First-principles data

Compound & Space group & System & Functional & Remark & Result \\
\hline
hydroxylated monoclinic HfO2(-111), with 2.3 terminal OH and 2.3 bridging OH per nm² & - & band of the bend of OH bonded to Hf (one mode per cell) at the reacting site before the step O-H* + TaCl5 → O-TaCl4* + HCl, 1.3 nm² cell & rev-vdW-DF2 & such values missed their lab check in r2SCAN+rVV10 & wave number (harmonic) 682 cm-1 \\
Ag & Fm-3m & in tension along [111], other stresses relaxed & PBEsol & - & true stress at 1% tensile strain 1.32 GPa; true stress at 2.5% tensile strain 3.25 GPa; true stress at 5% tensile strain 6.24 GPa; true stress at 7.5% tensile strain 8.79 GPa \\
H at the Ru(0001)/O-terminated α-quartz SiO$_{2}$(0001) coincidence interface & - & interfacial solute density of one atom per 0.82 nm², 13:4 surface cells in coincidence at 13.9°, SiO$_{2}$ side strained by -0.9% and -0.9% & r2SCAN & this method missed its lab check; an idealized interface, with no sites tried inside the SiO2; includes a shift of the silica, which depends on the coverage; the fracture surfaces are metastable; the bare oxygen-rich face may have a lower form & effect of solute on work of separation, per solute atom, Rice-Wang (positive = cohesion-enhancing, negative = embrittling), Ru-side fracture surface carrying the solute 0.38 eV; change in work of separation per unit area (solute on the Ru fracture surface) 0.07 J/m^2 \\
aluminium nitride & - & Li$_{\mathrm{Al}}$-Sc$_{\mathrm{Al}}$ complex, charge +1, spin 3/2, about Cs symmetry, nucleus: Sc with 4 N at 2.03 to 2.08 Å, part of the defect, 3.02 Å from the atom with the most spin & DD-PBE0 on HSE06 geometries & - & integrated spin magnetization in the atom's Voronoi volume -0.001 electrons \\